Computed values

uncovered Ti(0001) surface, reaction TiCl4 → TiCl3* + Cl* (dissociative adsorption), 1.19 nm² cell | r²SCAN+rVV10 (remark: other bonds change too; r2SCAN+rVV10's magnetism here may be an artefact) | d(Ti–Cl) at the TS (bond cleaved) 2.61 Å | lower bound on the imaginary vibrational wavenumber of the transition state 56 cm-1